Calculated properties

## t-Hf0.5Zr0.5O2 (110) slab in vacuum (P42/nmc, 12 cation layers), indexed on a 3.6 × 3.6 × 5.2 Å cell, Hf and Zr in alternate planes, bare
PBEsol on r2SCAN+rVV10 geometries results
remark: not checked against measurements; it may have no barrier to the lower form; only metastable
magnitude of the difference between its faces' vacuum levels: 0.01 eV